Formula & Space group & System & Theory & n-type zT_max at 600 K with κ$_{lat}$ extrapolated from 300 K \\
\hline
LuAgMgTe3 & P63mc & temperature: 600, bands: hse06, carriers: electrons, doping: 19 & derived from AMSET without the carriers' screening of phonons (r2SCAN's bands fitted to HSE06's, with spin-orbit coupling), and from the phonons' Boltzmann equation (r2SCAN) & 1.39 \\
chalcopyrite CuGaTe2 & I-42d & temperature: 300 & derived from AMSET without the carriers' screening of phonons (r2SCAN's bands fitted to HSE06's, with spin-orbit coupling), and from the phonons' Boltzmann equation (r2SCAN) & 0.16 \\